[DD-PBE0 on HSE06 geometries] α-quartz silica (space group P3221, trigonal), germanium-magnesium pair (Ge_Si–Mg_Si), charge -1, spin 1/2, about C1 symmetry, nucleus: Si with 4 O at 1.61 to 1.63 Å, 3.76 Å from the atom with the most spin (remark: HSE06, which gave the structure, may spread the hole too far): spin density integrated over the atom's Voronoi cell = 0.000 electrons
[r2SCAN] Ga-Zn-O in the amorphous phase (Ga:Zn at. ratio 1:2), O atom (bonded to 4 Zn; 3.80 Å from the defect) at interstitial H (charge -1; as a hydroxyl; nearest metals Zn at 2.4 Å, Zn at 2.5 Å, Zn at 2.6 Å, Zn at 2.6 Å and Ga at 3.2 Å) (remark: such values missed their lab check; a learned potential made the glass; metals trap two of the electrons, and in HSE06 such forms are almost never as stable as charge +1; includes a lasting rearrangement of the glass): ¹⁷O C_Q = 4.17 MHz, ηQ = 0.25
[HSE06 on r²SCAN geometries] In-Ga-Zn oxide (amorphous, 3:2:1 metal atomic ratio), In atom (bonded to 6 O; 2.81 Å from the defect) at interstitial H (charge -1; as a hydroxyl; nearest metals Ga at 2.6 Å, In at 2.7 Å, In at 2.8 Å, In at 3.0 Å and In at 3.4 Å) (remark: such values missed their lab check, which had only other elements; a learned potential made the glass; it may ionize in a larger cell; metals trap two of the electrons, and in HSE06 such forms are almost never as stable as charge +1): ¹¹⁵In NMR quadrupolar coupling parameter C_Q = 261 MHz
[r2SCAN] Rh (space group Fm-3m), free-standing 3.08 nm thick (111) film, 14 atomic layers, with 8 O atoms/nm² adsorbed in an ordered layer on the top face (remark: this method missed its lab check on elements' work functions): average work function of the top and bottom surfaces = 5.64 eV
[PBEsol on HSE06 geometries] cubic diamond (carbon), arsenic-carbon pair (As_C–C_i), charge +2, spin 1/2, about Cs symmetry, nucleus: C with 3 C at 1.31 to 1.43 Å, part of the defect and with the most spin: isotropic HFCC for ¹³C = 81.6 MHz, b(¹³C) (where A∥ = a + 2b) = 60.2 MHz, spin density integrated over the atom's Voronoi cell = 0.509 electrons
[r2SCAN] amorphous Ga-Zn oxide (Ga:Zn = 2:1), O atom (bonded to 2 Ga and 1 Zn at 1.80 to 1.93 Å), defect-free, quenched sample 4 (remark: such values missed their lab check; a learned potential made the glass): ¹⁷O C_Q = 5.24 MHz, ηQ = 0.40
[r²SCAN with half a core hole] In-Ga-Zn oxide (amorphous, 2:2:1 metal atomic ratio), O atom (neighbours Zn at 2.05 Å (which has 4 O), In at 2.14 Å (6 O), In at 2.15 Å (5 O), In at 2.18 Å (6 O)), undefected host, quenched structure no. 8, broadening width 1 eV, energies corrected to reproduce the experimental peak in ZnO (remark: such values missed their lab check; a learned potential made the glass): rising-edge energy at 0.25 Mb in the O K-edge absorption spectrum = 531.65 eV, center of gravity of the O K-edge absorption from 528 to 548 eV = 538.60 eV, O K-edge XANES peak energy (peak 1 of 2) = 534.0 eV, O K-edge NEXAFS peak energy (2nd peak out of 2) = 539.1 eV
[r2SCAN] sapphire (aluminum oxide), silicon-hydrogen pair (Si_Al–H_i), μ_tot(q = +1) = 1 μB, μ_tot(q = 0) = 0 μB, q = 0 in a metastable atomic configuration (remark: one charge is never the lowest (negative U); such values missed their lab check): emission FWHM at 0 K for electron capture in charge state +1 = 0.82 eV, PL FWHM (0 K, hole capture, initial charge 0) = 0.84 eV
[r2SCAN] B-substituted InGaZnO4 (R3m, 11.1% of the Zn sublattice, 1.4×10²¹ cm⁻³), gallium and zinc occupying different crystal layers, neutral dopant superlattice, r2SCAN cell parameters of the undoped host, site symmetry m (Cs), SOC excluded (remark: not checked against measurements; another form is close in energy, and other methods may prefer it): Fermi level position above the conduction band edge of the undoped host in the rigid-band approximation (RBA) at the same electron count = 1.338 eV, density of states at the Fermi energy for a rigid-band model of the pristine host with equal electron density = 2.1e+21 per eV per cm³
[r²SCAN-D4/SMD//B3LYP-D4] the aqueous cleavage of the Si-N bond of SiF3-NHSiH3 (a cluster model of silicon nitride) by HF, 1 further explicit water, etchant at 1 mol/L, associative path (remark: this method missed its lab check): ΔG(separated reactants → adduct IM3) at 25 °C = -46.0 kJ mol⁻¹, Gibbs energy ΔG of the post-reactive complex relative to the reactants at infinite separation (25 °C) = -68.1 kJ mol⁻¹
[RPBE//rev-vdW-DF2] reaction H2* → 2 H* on Al-terminated Al3Ti(110) precovered with 21.4 H per nm², supercell area of 1.4 nm² (remark: the barrier may be too high, as the path starts above the reactants' lowest state; the layer rearranges into a higher form than its reference, and a lower one may exist; DFT didn't follow the whole path; the clean surface's value is doubtful; it binds differently on the clean surface): transition-state energy relative to that on the clean surface, both referenced to the gas phase = 1.16 eV
[HSE06 on r²SCAN geometries] In-Zn-O in the amorphous phase (In:Zn at. ratio 1:2), Zn atom (bonded to 5 O at 1.93 to 2.22 Å), melt-quench model no. 3, without defects (remark: such values missed their lab check; a learned potential made the glass): zinc-67 quadrupolar coupling C_Q = -31.5 MHz
[r2SCAN] In-Ga-Zn oxide (amorphous, 2:3:1 metal atomic ratio), O atom (bonded to 3 Ga; 3.10 Å from the defect) at an O vacancy holding two H (charge +2; as one H on metal and a hydroxyl; the missing O was bonded to 1 In and 2 Ga; nearest metals Ga at 1.8 Å, In at 2.2 Å, Ga at 2.5 Å, Ga at 3.4 Å and Ga at 3.8 Å) (remark: not checked against measurements; a learned potential made the glass; without the cell's charged background, about 0.2 eV higher per unit of positive charge; with the core hole its sign may differ): initial-state O 1s binding energy relative to the average for oxygen in the defect-free film = -0.01 eV, O 1s binding energy shift in the initial-state approximation, relative to the same atom without the defect = 0.01 eV
[rev-vdW-DF2] K adatom on a free-standing 1H-NbS2 monolayer with a V_S2 column vacancy (top and bottom S of the same column missing), at its final position after adsorption: d_min(K–S) = 3.46 Å
[rev-vdW-DF2] acac adsorbed on Al/Ru-terminated RuAl(110), acac: acetylacetonate: minimum bond length from adsorbed-species carbon to surface ruthenium = 2.12 Å, minimum bond length from adsorbed-species oxygen to surface aluminum = 1.85 Å, minimum bond length from adsorbed-species oxygen to surface ruthenium = 2.17 Å, maximum C–C bond distance in the adsorbate = 1.51 Å, longest carbon-oxygen bond length in the adsorbate = 1.40 Å
[r²SCAN-D4/SMD//B3LYP-D4] Si–N bond breaking mediated by two HF in the SiCN model compound Si(CH3)3-NHSiH3 in water, extra explicit H2O: 3, etchant: 1 mol/L, preassociated, mechanism: associative (remark: this method missed its lab check; the change with temperature is unreliable; ωB97M-V's Si-N barriers are far below those from measured etch rates): base-10 logarithm of the per-bond Eyring rate in s⁻¹ at 80 °C and a pre-associated etchant concentration of 1 mol L⁻¹ = 6.0